According to PBEsol, WGeO4 (P4/mmm, No. 123) has an electronic DOS in a window of about ±0.2 eV centered on the Fermi energy of 0.530 states/eV per atom.
According to PBEsol, ScAlNb2O8 (C222, No. 21) (+3.6% biaxial strain parallel to (010), zero out-of-plane strain) (remark: doubtful) has a harmonic mean of the directional hole effective masses of 1.778 m_e.